First-principles data

Compound, System, Method, Remark, "ΔE_B(O 1s, initial state) with respect to the pristine-film O average [eV]", Initial-state chemical shift of the O 1s XPS binding energy from the same atom's defect-free value [eV]
amorphous InGaZnO4, "O atom (bonded to 4 Zn; 3.00 Å from the defect) at an O vacancy (charge 0; the missing O was bonded to 2 In, 1 Ga and 1 Zn; nearest metals In at 1.9 Å, Zn at 2.0 Å, Ga at 2.0 Å, In at 2.1 Å and Zn at 3.3 Å)", r2SCAN, not checked against measurements; a learned potential made the glass; with the core hole its sign may differ, 0.13, 0.02